Simulation summary

- PtGe64 (R-3m), Co_{i}: the study of a defect (r2SCAN, against HSE06's band edges) defect's formation energy in mid-gap, under the growth that favours it 1.85 eV, interstitial's formation energy in mid-gap, from its element 1.62 eV
- PbS (Cmcm), C_{i}: the study of a defect (r2SCAN+rVV10, against HSE06's band edges) defect's formation energy in mid-gap, under the growth that favours it 3.69 eV, interstitial's formation energy in mid-gap, from its element 3.69 eV